{"formula": "CrB-type ThRu", "xc": "DFT-r2SCAN", "cell volume per atom [Å3/atom]": 22.3}